DFT results

SiH₃N(CH₃)₂ + HI → SiH₂IN(CH₃)₂ + H₂ (gas-phase protonolysis) by r2SCAN-D4//ωB97X-D3(BJ) -> heat of reaction ΔH at 298 K -93.1 kJ mol⁻¹
gas-phase reaction Zr(OiPr)4 + H2S → Zr(OiPr)3(SH) + iPrOH by r2SCAN-D4//PBE0-D3(BJ) (remark: not checked against measurements) -> heat of reaction at 298 K (ΔH, negative if exothermic) 33.3 kJ mol⁻¹
gas-phase reaction Al(CH3CH(CH2)CH3)2(acac) → Al(CH3CH(CH2)CH3)(acac)(CH3) + CH3CHCH2, acac: acetylacetonate by ωB97M(2)//PBE0-D3(BJ) (remark: not checked against measurements) -> ΔH_rxn at 298 K 82.0 kJ mol⁻¹
gas-phase reaction Ir(CH2CHCHCH2)Cp → Ir(CH2CHCHCH)Cp + H by ωB97M-V//PBE0-D3(BJ) (remark: not checked against measurements) -> ΔH_rxn at 298 K 416.2 kJ mol⁻¹
gas-phase reaction of Ir(CH₂CHCH₂)(CO)₂ with Si₂H₆ giving the oxidative-addition product Ir(CH₂CHCH₂)(SiH₃)₂(CO)₂ by ωB97M-V//ωB97X-D3(BJ) (remark: this method missed its lab check on transition metals' reaction enthalpies) -> heat of reaction ΔH at 298 K -127.9 kJ mol⁻¹, free enthalpy of reaction ΔrG at 100 °C and 1 bar -62.4 kJ mol⁻¹, free enthalpy of reaction ΔrG at 200 °C and 1 bar -44.6 kJ mol⁻¹, free enthalpy of reaction ΔrG at 300 °C and 1 bar -27.0 kJ mol⁻¹, free enthalpy of reaction ΔrG at 400 °C and 1 bar -9.5 kJ mol⁻¹
gas-phase reaction ZrI4 + H2S → ZrI3(SH) + HI by PBE0-D3(BJ) (remark: not checked against measurements) -> heat of reaction at 298 K (ΔH, negative if exothermic) 52.7 kJ mol⁻¹, entropy of reaction, ΔS_rxn (T = 298 K, P = 1 bar) 26 J/(mol K)
gas-phase ligand exchange between In(CH₃)₃ and BH₃ to form InH(CH₃)₂ and BH₂CH₃ by r2SCAN-D4//ωB97X-D3(BJ) (remark: not checked against measurements) -> heat of reaction ΔH at 298 K -40.8 kJ mol⁻¹
the gas-phase oxidative addition MoCp2 + NH3 → MoH(NH2)Cp2 by PBE0-D3(BJ)//ωB97X-D3(BJ) (remark: the same calculation in ωB97M-V missed its lab check on transition metals' reaction enthalpies) -> heat of reaction ΔH at 298 K -34.7 kJ mol⁻¹
the gas-phase reaction N2H4 → 2 NH2 by ωB97M-V//PBE0-D3(BJ) (remark: not checked against measurements) -> ΔH_rxn at 298 K 278.0 kJ mol⁻¹
vapor-phase SiCl₂ insertion into a bond of MoF₅ producing Mo(SiCl₂F)F₄ by PW6B95-D3(BJ)//ωB97X-D3(BJ) (remark: the same calculation in ωB97M-V missed its lab check on transition metals' reaction enthalpies) -> heat of reaction ΔH at 298 K -199.2 kJ mol⁻¹
the gas-phase reaction InMe2(OiPr) → InMe2(OH) + propene by ωB97M-V//PBE0-D3(BJ) (remark: not checked against measurements) -> heat of reaction at 298 K (ΔH, negative if exothermic) 58.3 kJ mol⁻¹, reaction Gibbs free energy at 298 K and 1 bar 6 kJ mol⁻¹, reaction Gibbs free energy at 500 K and 1 bar -31 kJ mol⁻¹, reaction Gibbs free energy at 700 K and 1 bar -69 kJ mol⁻¹
gas-phase reaction MoCl5 + H2O → MoCl4(OH) + HCl by ωB97M-V//PBE0-D3(BJ) (remark: not checked against measurements) -> heat of reaction at 298 K (ΔH, negative if exothermic) -8.2 kJ mol⁻¹, reaction Gibbs free energy at 298 K and 1 bar -11 kJ mol⁻¹, reaction Gibbs free energy at 500 K and 1 bar -14 kJ mol⁻¹, reaction Gibbs free energy at 700 K and 1 bar -16 kJ mol⁻¹
the gas-phase reaction HfCl4 + SiH3OH → Hf(OSiH3)Cl3 + HCl, second reactant: a molecular model of a lone silanol, in its smallest model; surface modeled: silica by ωB97M-V//ωB97X-D3(BJ) (remark: not checked against measurements) -> heat of reaction ΔH at 298 K -16.1 kJ mol⁻¹, free enthalpy of reaction ΔrG at 100 °C and 1 bar -16.6 kJ mol⁻¹, free enthalpy of reaction ΔrG at 200 °C and 1 bar -15.9 kJ mol⁻¹, free enthalpy of reaction ΔrG at 300 °C and 1 bar -15.1 kJ mol⁻¹, free enthalpy of reaction ΔrG at 400 °C and 1 bar -14.4 kJ mol⁻¹
the gas-phase reaction CH3C(O)NCH2 → CH2CO + CH2NH by RPBE//PBE0-D3(BJ) (remark: not checked against measurements) -> ΔH_rxn at 298 K 89.5 kJ mol⁻¹
gas-phase ligand exchange between MoCl₄ and Zn(C₂H₅)₂ to form Mo(C₂H₅)Cl₃ and Zn(C₂H₅)Cl by r2SCAN-D4//ωB97X-D3(BJ) (remark: not checked against measurements) -> heat of reaction ΔH at 298 K -63.2 kJ mol⁻¹
gas-phase reaction RuHF5 → RuF4 + HF by PBE0-D3(BJ) (remark: not checked against measurements; a species has a lower, rearranged form) -> heat of reaction at 298 K (ΔH, negative if exothermic) -227.9 kJ mol⁻¹, entropy of reaction, ΔS_rxn (T = 298 K, P = 1 bar) 138 J/(mol K)
gas-phase reaction Ru(EtCp)2 → Ru(cyclo[C(CH2)CHCHCHCH])(EtCp) + CH3 by rev-vdW-DF2//PBE0-D3(BJ) (remark: not checked against measurements) -> ΔH_rxn at 298 K 320.3 kJ mol⁻¹
the gas-phase reaction Hf(OMe)4 + NH3 → Hf(NH2)(OMe)3 + MeOH by CCSD(T)//PBE0-D3(BJ) (remark: not checked against measurements) -> heat of reaction at 298 K (ΔH, negative if exothermic) 77.4 kJ mol⁻¹
gas-phase reaction CoCp(CO) + SiF(OH)(OSiH3)2 → CoH(OSiF(OSiH3)2)Cp(CO), second reactant: a molecular model of a silanol beside a fluoride; surface modeled: silica by PW6B95-D3(BJ)//ωB97X-D3(BJ) (remark: not checked against measurements; a species has a lower, rearranged form) -> heat of reaction ΔH at 298 K 12.5 kJ mol⁻¹
gas-phase reaction Sn(NEtMe)2 → Sn(NHMe)(NEtMe) + C2H4 by PBE0-D3(BJ) (remark: not checked against measurements) -> heat of reaction at 298 K (ΔH, negative if exothermic) 84.1 kJ mol⁻¹, entropy of reaction, ΔS_rxn (T = 298 K, P = 1 bar) 178 J/(mol K)
gas-phase reaction BHBr2 → BHBr + Br by CCSD(T)//PBE0-D3(BJ) (remark: not checked against measurements) -> ΔH_rxn at 298 K 427.2 kJ mol⁻¹
gas-phase reaction HfCpCl3 + HOSiH2OSiH2OH → Hf(OSiH2OSiH2OH)CpCl2 + HCl, second reactant: a molecular model of a pair of neighbouring silanols; surface modeled: silica by ωB97M-V//ωB97X-D3(BJ) (remark: not checked against measurements) -> heat of reaction ΔH at 298 K -20.4 kJ mol⁻¹, free enthalpy of reaction ΔrG at 100 °C and 1 bar 2.1 kJ mol⁻¹, free enthalpy of reaction ΔrG at 200 °C and 1 bar 8.8 kJ mol⁻¹, free enthalpy of reaction ΔrG at 300 °C and 1 bar 15.6 kJ mol⁻¹, free enthalpy of reaction ΔrG at 400 °C and 1 bar 22.5 kJ mol⁻¹
gas-phase reaction WF6 + cyclo[OSiH2OSiH2] → W(OSiH2OSiH2F)F5, second reactant: a molecular model of a siloxane ring of two Si; surface modeled: silica by PW6B95-D3(BJ)//ωB97X-D3(BJ) (remark: not checked against measurements) -> heat of reaction ΔH at 298 K -177.0 kJ mol⁻¹
homogeneous gas-phase silylation step ZrCl₄ + SiH₂Cl₂ → Zr(SiHCl₂)Cl₃ + HCl by PW6B95-D3(BJ)//ωB97X-D3(BJ) (remark: not checked against measurements) -> heat of reaction ΔH at 298 K 182.1 kJ mol⁻¹